First-principles data

Crystal & Symmetry & System & Functional & Remark & Result \\
\hline
RhAl & No. 221 & vacancy-mediated Pd diffusion, Rh-site substitutional–vacancy pair, vacancy also on the Rh site & r2SCAN & not checked against measurements & binding energy of the solute–vacancy pair (positive values mean binding) 0.17 eV \\
Si(110), with one H on each top Si atom & - & etch step I2(g) → I (on the site's neighbour I) + I (on the site's neighbour Si), with the surface's Si-Si (the named bond) parted (the first reaction of I2 near the Si-Si chain bond of (*Si)(*SiH)SiI2; once the site has reacted with 1 HI), 1.25 nm² cell & r2SCAN+rVV10 & - & μ_⊥(TS) − μ_⊥(initial surface) per cell, positive toward the vacuum -0.56 e Å; transition-state Hirshfeld charge of the reacting silicon atom 0.07 e; outward dipole moment of the cell with the products adsorbed, relative to the unreacted surface -0.58 e Å \\
amorphous multicomponent oxide with In, Ga and Zn cations in a mole ratio of 3:2:1 & - & O atom (bonded to 2 In and 1 Ga; 3.08 Å from the defect) at interstitial H (charge +1; as a hydroxyl; nearest metals Ga at 2.5 Å, In at 2.6 Å, In at 2.7 Å, In at 2.8 Å and In at 2.8 Å) & r2SCAN & not checked against measurements; a learned potential made the glass; without the cell's charged background, about 0.2 eV higher per unit of positive charge; with the core hole its sign may differ & ΔE_B(O 1s, initial state) with respect to the pristine-film O average 0.01 eV; ΔE_B(O 1s, initial state) with respect to the same site in the defect-free cell 0.34 eV \\
MgO & - & Zr-on-Mg substitution, charge +1, spin 1/2, about D4h symmetry, nucleus: Zr with 6 O at 2.10 to 2.18 Å, part of the defect and with the most spin & PBEsol on HSE06 geometries & not checked against measurements & ⁹¹Zr nuclear quadrupole coupling constant (NQCC) -15.9 MHz \\
Mo(CO)5 adsorbed on Si-terminated Mo5Si3(110) & - & - & optB88-vdW//rev-vdW-DF2 & the same calculation in rev-vdW-DF2 missed its lab check; a ligand is bound by another atom than usual & formation energy relative to Mo(s), CH4(g), H2O(g) and H2(g) 7.07 eV \\
ZnSe & - & H-on-Se substitution, +1 charge state, H displaced from the lattice site on relaxation, without phonon–carrier scattering & r2SCAN + T-matrix and Boltzmann transport & this method missed its lab check on dopants that give free carriers; the defect's scattering is probably a little low & lattice heat conductivity for 1 × 10¹⁷ defects per cubic centimetre at 300 K 18.2 W m-1 K-1; lattice thermal conductivity at 300 K for a defect concentration of 1 × 10¹⁸ cm⁻³ 17.9 W m-1 K-1; lattice heat conductivity for 1 × 10¹⁹ defects per cubic centimeter at 300 K 16.2 W m-1 K-1; phonon thermal conductivity at 300 K and a defect density of 1 × 10²⁰ cm⁻³ 9.85 W m-1 K-1; lattice thermal conductivity at 300 K for a defect concentration of 1 × 10²¹ cm⁻³ 3.86 W m-1 K-1 \\
hydroxyl-covered β-Ga2O3(010) surface bearing 5.8 terminal and 5.8 bridging OH groups nm⁻² & - & reaction O-H* + In(acac)3 → O-In(acac)2* + Hacac (first ligand exchange), 1.37 nm² surface cell & ωB97M-V//r2SCAN+rVV10 & r2SCAN+rVV10 missed its lab check on barriers; crowded by its periodic images; the saddle may be that of another motion & forward reaction barrier from the adsorbed state 0.70 eV; TS energy vs. separated reactants -1.52 eV; reverse barrier (from the adsorbed state) 0.96 eV \\
amorphous multicomponent oxide with In, Ga and Zn cations in a mole ratio of 1:3:6 & - & O atom (neighbours Zn at 1.98 Å (which has 4 O), Zn at 1.99 Å (4 O), Zn at 2.01 Å (4 O), In at 2.18 Å (3 O); 1.54 Å from the defect) at an O vacancy (charge 0; the missing O was bonded to 1 In, 1 Ga and 2 Zn; nearest metals In at 1.6 Å, Ga at 1.9 Å, Zn at 2.1 Å, Zn at 2.1 Å and Zn at 3.5 Å) & r2SCAN with half a core hole & such values missed their lab check; a learned potential made the glass & O K-edge XANES onset shift (same atom, with defect minus without) -0.13 eV; O K-edge XAS centroid shift vs. the same atom in the defect-free structure -0.20 eV \\
4H-SiC & - & native C interstitial paired with a S-on-C substitution, C_h site, net magnetic moment 0 μB when the charge is +2 and 1 μB when it is +1 & DD-r2SCAN & it has rearranged away from the named sites; the pair isn't bound at some charges; such values missed their lab check & E(q = +2, R_eq of q = +1) − E(q = +2, R_eq of q = +2) 1.01 eV; mean number of phonons emitted (Huang–Rhys factor) on relaxing in charge state +2 from the charge +1 geometry 21; effective harmonic phonon energy of the q = +2 potential energy curve in the +2/+1 configuration coordinate diagram 46 meV; E(q = +1, R_eq of q = +2) − E(q = +1, R_eq of q = +1) 0.53 eV; mean number of phonons emitted (Huang–Rhys factor) on relaxing in charge state +1 from the charge +2 geometry 8.6; effective harmonic phonon energy of the q = +1 potential energy curve in the +2/+1 configuration coordinate diagram 57 meV \\
α-Al2O3 & R-3c & Si on Al's site next to Zn on Al's site, charge +1, spin 1/2, about C1 symmetry, nucleus: Al with 6 O at 1.85 to 1.97 Å, 1.86 Å from the atom with the most spin & HSE06 & - & quadrupole coupling constant C_Q(²⁷Al) 2.96 MHz; η_Q 0.51; net unpaired spin inside the atomic Voronoi polyhedron -0.003 electrons; atomic s spin population ρ_s (PAW sphere) -0.001 electrons; p-projected spin magnetization within the atom's PAW sphere -0.001 electrons; d-projected spin magnetization within the atom's PAW sphere -0.001 electrons \\
initially bare amorphous HfO2, then with 5.0 HBr per nm² added & - & recoil ejection of H2O from the surface, 4.162 eV of recoil energy imparted along the outward normal to the entire H2O moiety, attached via 1 O–Hf bond with its O lying 3.60 Å beneath the topmost atom, 1.19 nm² simulation cell, 0 K, single run & r2SCAN molecular dynamics & may be off, as the trajectory didn't conserve energy well; a learned potential made the glass & magnetic moment enclosed by the atom-centred spheres of the H2O at a simulation time of 146.87 fs 0.00 μ_B; magnetic moment enclosed by the atom-centred spheres of the H2O at a simulation time of 177.6 fs 0.00 μ_B; magnetic moment enclosed by the atom-centred spheres of the H2O at a simulation time of 207.6 fs 0.00 μ_B; magnetic moment enclosed by the atom-centred spheres of the H2O at a simulation time of 236.1 fs 0.00 μ_B \\
amorphous Al2SiO5 network & - & reaction Al-O + NH3 → Al-NH2 + H-O of one molecule with one Al-O bond, one representative bond of length 1.8 Å between the attacked Al (bound to 4 O) and the departing O (bound to 1 Si and 2 Al, at 92° and 138° to the bond) & r2SCAN+rVV10 & barely checked against measurements; a learned potential made the glass; other bonds change too; probably about 0.2 eV too low, to judge by coupled cluster on molecules; the search is unsure in glasses with a metal & transition-state energy relative to the gas-phase molecule and pristine glass 2.67 eV; energy barrier relative to the most stable pre-reaction complex at the bond 2.83 eV \\
amorphous In-Ga-Zn oxide (In:Ga:Zn = 1:2:1) & - & Zn atom (neighbours O at 1.90, 1.93 and 2.01 Å; nearest metal Ga at 3.18 Å; 2.15 Å from the defect) at an O vacancy holding one H (charge 0; as H on metal; the missing O was bonded to 1 In, 1 Ga and 1 Zn; nearest metals Ga at 1.8 Å, Zn at 2.2 Å, In at 2.5 Å, Zn at 3.2 Å and Ga at 3.2 Å) & HSE06 on r2SCAN geometries & not checked against measurements; a learned potential made the glass; the isotropic part lacks core polarization; this form is never the stable one in HSE06 & isotropic ⁶⁷Zn hyperfine coupling constant 38.1 MHz; smallest-magnitude principal component of the zinc-67 hyperfine interaction 33.8 MHz; ⁶⁷Zn hyperfine tensor eigenvalue of second-largest magnitude 35.9 MHz; largest-magnitude principal component of the zinc-67 hyperfine interaction 44.5 MHz \\
α-quartz SiO2(0001) with 9.7 geminal OH groups per nm² & - & etch step (*O)2Si(OH)2 + HF(g) + NH3(g) → (*O)2SiF(OH) + H2O(g) + NH3(g) (HF replacing OH, with NH3 as the proton's relay), 1.44 nm² surface cell & ωB97M-V//r2SCAN+rVV10 with a CCSD(T) cluster correction & r2SCAN+rVV10 missed its lab check on barriers; a barrierless path may exist; a higher saddle may lie on the way; the saddle covers only a later part of the step; the saddle may be that of another motion & intrinsic barrier from the adsorbed state 0.73 eV; E_TS relative to the separated reactants -0.33 eV; maximum energy climb along the path through desorption, from any state to a later one 0.96 eV \\
heavily doped BP (F-43m) with 1.56% substitution of P by Ge ([Ge] = 6.7×10²⁰ cm⁻³) & - & neutral dopants arranged periodically, fixed undoped r2SCAN cell, without spin-orbit interaction & r2SCAN & not checked against measurements & VBM position above E_F in the charged, jellium-compensated undoped cell with the same hole count 0.229 eV \\
symmetrically dimerized bare diamond(100)(2×1) surface & - & C atom (in C5H7O2; bonded to 2 O and 2 C) of reacted acetylacetone (enol) (split into C5H7O2 (on C) and H (on C)), at a coverage of 0.99/nm² & HSE06 ΔSCF on r2SCAN+rVV10 geometries & other products may be lower & binding energy E_b of the carbon 1s level with respect to the vacuum level of the surface without adsorbates (calibrated to one measured line) 293.29 eV; ΔE_B(C 1s) relative to the substrate line 2.29 eV \\
amorphous In-Ga-Zn oxide (In:Ga:Zn = 4:1:1) & - & In atom (bonded to 5 O; 2.66 Å from the defect) at interstitial H (charge -1; as a hydroxyl; nearest metals Ga at 2.4 Å, In at 2.7 Å, In at 2.7 Å, In at 2.9 Å and In at 3.1 Å) & r2SCAN & such values missed their lab check, which had only other elements; a learned potential made the glass; metals trap two of the electrons, and in HSE06 such forms are almost never as stable as charge +1; includes a lasting rearrangement of the glass & ¹¹⁵In NMR quadrupolar coupling parameter C_Q 374 MHz; asymmetry parameter η of the electric field gradient tensor 0.70 \\
the gas-phase dissociative electron attachment e⁻ + BCl2(NC4H8) → BCl(NC4H8)⁻ + Cl & - & ligand: pyrrolidino & CCSD(T)//ωB97X-D3(BJ) & not checked against measurements & thermochemical threshold at 0 K 4.57 eV \\
gas-phase protolysis Sc(Me-amd)3 + HI → Sc(Me-amd)2I + HMe-amd & - & HMe-amd: N,N'-dimethylacetamidine, Me-amd: N,N'-dimethylacetamidinate & collision theory for hard spheres 5 Å across & not checked against measurements; no saddle was found, and the real rate may be far lower & upper-bound log₁₀[k_∞(100 °C)/(cm³ molec⁻¹ s⁻¹)] -9.6; upper-bound log₁₀[k_∞(200 °C)/(cm³ molec⁻¹ s⁻¹)] -9.6; upper-bound log₁₀[k_∞(300 °C)/(cm³ molec⁻¹ s⁻¹)] -9.5; upper-bound log₁₀[k_∞(400 °C)/(cm³ molec⁻¹ s⁻¹)] -9.5 \\
amorphous In-Ga-O with In:Ga = 1:2 & - & In atom (bonded to 5 O at 2.07 to 2.40 Å), defect-free, melt-quenched sample 7 & LAK on r2SCAN geometries & such values missed their lab check, which had only other elements; a learned potential made the glass & ¹¹⁵In NMR quadrupolar coupling parameter C_Q -313 MHz \\
extra Be atom in organosilicate glass (SiCOH) with CH2 as a quarter of its bridges & - & defect charge +1, E_F at mid-gap, mean over cells (lowest-energy site in each) & PBEsol on r2SCAN geometries & not checked against measurements; the glass is a bond-switching model & solution energy referenced to bulk Be 2.17 eV; E_sol vs. isolated Be atom -1.81 eV \\
MgZnO2 (Pmc21) with Nb replacing 6.25% of the Zn atoms, i.e. 1.3×10²¹ Nb atoms per cm³ & - & long-range-ordered alloy, regularly spaced neutral dopants, constrained to the pristine r2SCAN cell, no SO coupling & HSE06 on r2SCAN geometries & this method missed its lab check & Fermi energy E_F above the valence-band maximum (VBM) 4.828 eV; blue shift of the absorption edge 0.996 eV; optical effective mass of the conduction electrons 0.490 m_0; bare free-carrier plasmon energy 1.93 eV \\
the product complex of the gas-phase protolysis NiClI + HI → NiI2 + HCl & - & triplet & ωB97X-D3(BJ) & - & r(Ni–Cl) of the scissile bond 2.42 angstrom; MBO(Ni–Cl) for the bond broken during the reaction 0.39; r(H–I) of the scissile bond 4.72 angstrom; MBO(H–I) for the bond broken during the reaction 0.00; r_Ni–I (bond formed during the reaction) 2.42 angstrom; Ni-I Mayer bond order (bond formed by the reaction) 1.20 \\
solid Fe(C5H4tBu)(P5) & - & crystal of discrete molecules packed in Pnma, primitive cell of 12 f.u. & rev-vdW-DF2 & - & mass per unit volume 1.651 g/cc; smallest of the lattice parameters a, b and c 11.344 angstrom; intermediate unit cell dimension 15.077 angstrom; longest lattice parameter 23.425 angstrom \\